Computed values

| crystal | symmetry | system | functional | electron affinity [eV] | lab value |
|---|---|---|---|---|---|
| tellurium trioxide | #52 | (010) surface plane, terminated by half a plane of O, with O and Te beneath, from the bulk band edges | HSE06 | 7.24 | - |
| Rb<sub>2</sub>CsSiF<sub>7</sub> | #127 | (100) surface plane, Rb-terminated, with F beneath, from the bulk band edges | HSE06 | -0.84 | - |
| CaZrO3 | R-3c | (10-11) surface, ending in CaO over O, from the bulk band edges | r²SCAN | 1.82 | - |
| ScSr<sub>3</sub>Sb<sub>3</sub> | #14 | (010) surface plane, Sb-terminated, with Sr, half a plane of Sr, half a plane of Sr and ScSb<sub>2</sub> beneath, from the bulk band edges | HSE06 | 2.35 | - |
| orthorhombic BaCaV2O7 (101) | Pnma | top layer half a layer of O, then O, VO, O, BaVO2, half a layer of O and O, from the bulk band edges | HSE06 | 4.39 | - |
| Cd2Mn3O8 | C2/m | (110) surface, ending in O over O and Cd, from the bulk band edges | HSE06 | 4.28 | - |
| La4Cu6MnS10 | P-1 | (001) surface, ending in half a plane of S over Cu, from the bulk band edges | r²SCAN | 3.39 | - |
| kappa-aluminum trifluoride | - | (310) surface plane, AlF<sub>3</sub>-terminated, with 2 F beneath, from the bulk band edges | r²SCAN | 1.99 | - |
| La5O2NS4 | C2/m | (201) surface, ending in S over N, from the bulk band edges | r²SCAN | 3.03 | - |
| Cu2CdSiSeS3 | Cm | (010) surface, ending in Cu over S, from the bulk band edges | r²SCAN | 4.36 | - |
| GeSb4Te6S | P-3m1 | (0001) surface, ending in Te over Sb and Te, from the bulk band edges | r2SCAN+rVV10 | 4.27 | - |
| SnMgAsP | #9 | (001) surface plane, terminated by half a plane of AsP, with MgSn beneath, from the bulk band edges | HSE06 | 4.00 | - |
| α-silicon nitride | - | (0001) surface plane, terminated by 3 N, with 3 Si beneath, from the bulk band edges | HSE06 | 1.65 | Si3N4 (amorphous): electron affinity = 2.1 eV |
| lanthanum orthoantimonate | #14 | (11-2) surface plane, terminated by half a plane of O, with O, 2 O, half a plane of O and Sb<sub>2</sub>O beneath, from the bulk band edges | HSE06 | 2.98 | - |
| half-Heusler SnAuY | #216 | (110) surface plane, SnAuY-terminated, with SnAuY beneath, from the bulk band edges | HSE06 | 3.80 | - |
| α-iron sesquioxide | #167 | (10-11) surface plane, O-terminated, with Fe beneath, from the bulk band edges | HSE06 | 4.18 | Fe2O3 (α, R-3c): electron affinity = 4.5 eV |